| crystal | symmetry | method | calculated minimum direct band gap [eV] |
|---|---|---|---|
| LiH | Fm-3m | GW (G₀W₀@PBE) | 4.913 |